Simulation summary

AlGeP in P3m1 / r2SCAN meta-GGA / volume 21.4 Å³/atom
HfRh6Ga in P4/mmm / rev-vdW-DF2 / volume 14.6 Å³/atom
NiAs-type scandium monotelluride, ε_[11-20] = +1.5%, uniaxial / PET-MAD-S 1.6 (machine-learned potential) / volume 26.0 Å³/atom
BVO4 in I-4 / vdW-DF3-opt1 / volume 13.6 Å³/atom
AlIn4Ir4B in C2/m / r2SCAN meta-GGA / volume 16.8 Å³/atom
CuPt2Co in P4/mmm / DFT (PBEsol) / volume 13.1 Å³/atom
Cd3Mg3Se5Te in P3m1, ε_[0001] = -1.6%, uniaxial / r2SCAN meta-GGA / volume 28.4 Å³/atom
ordered Mg0.75Zn0.25O in P3m1, under biaxial strain of -0.75% in the (0001) plane / PET-OMat-S (machine-learned potential) / volume 12.2 Å³/atom